DFT results

tetragonal ordered AlAs0.5Sb0.5 [#115] (on the lattice of Al2PSb) was studied in PET-MAD-S 1.6 (machine-learned potential), where its frequency of the lowest Γ-point optical mode (negative values denote imaginary frequencies) equals 75.75 cm-1.